Formula; Space group; Case; Method; Remark; Result
4H-SiC; P63mc; C on Si's site next to vanadium (V, which isn't a vacancy) on Si's site, in its lowest form at each charge; DFT-HSE06; not checked against measurements; "P_min (q = +1, EF at VBM), lowest principal value of the elastic dipole tensor Pij (P > 0 for expansion) -14.4 eV; intermediate principal value of the elastic dipole tensor (positive = expansive) for charge state +1, Fermi level at the VBM -11.1 eV; highest elastic dipole principal value for the defect with charge +1, Fermi level at the top of the valence band (expansion positive) -10.5 eV"
monoclinic ZrO2; No. 14; chlorine-scandium pair (Cl_O–Sc_Zr), in its lowest form at each charge; DD-r2SCAN; not checked against measurements; "P_min (q = +2, EF at VBM), lowest principal value of the elastic dipole tensor Pij (P > 0 for expansion) 4.8 eV; intermediate principal value of the elastic dipole tensor (positive = expansive) for charge state +2, Fermi level at the VBM 6.3 eV; highest elastic dipole principal value for the defect with charge +2, Fermi level at the top of the valence band (expansion positive) 13.2 eV"
zinc-blende GaAs; F-43m; Ga on As's site next to interstitial H, in its lowest form at each charge; DFT-r2SCAN; -; "P_min (q = -1, EF at VBM), lowest principal value of the elastic dipole tensor Pij (P > 0 for expansion) 4.2 eV; intermediate principal value of the elastic dipole tensor (positive = expansive) for charge state -1, Fermi level at the VBM 5.3 eV; highest elastic dipole principal value for the defect with charge -1, Fermi level at the top of the valence band (expansion positive) 5.4 eV"
rutile GeO2; -; arsenic-silicon pair (As_Ge–Si_Ge), in its lowest form at each charge; DFT-HSE06; not checked against measurements; "P_min (q = +1, EF at VBM), lowest principal value of the elastic dipole tensor Pij (P > 0 for expansion) -13.1 eV; intermediate principal value of the elastic dipole tensor (positive = expansive) for charge state +1, Fermi level at the VBM -10.1 eV; highest elastic dipole principal value for the defect with charge +1, Fermi level at the top of the valence band (expansion positive) -4.3 eV"